When an inhibitor layer of benzoic acid (bound by PhCOOH + OH* → C7H5O2* + H2O) on amorphous SiO2 film surface with an areal OH density of 4.1/nm² (cell footprint 1.45 nm²) is calculated with rev-vdW-DF2//r2SCAN+rVV10 (remark: r2SCAN+rVV10 missed its lab check on layers' densities and losses; one patch of a glass that a learned potential made; the slab has a lower form), the saturation coverage (until sites run out or further molecules gain over 0.7 eV less than the first) is 3.4 molecules per nm².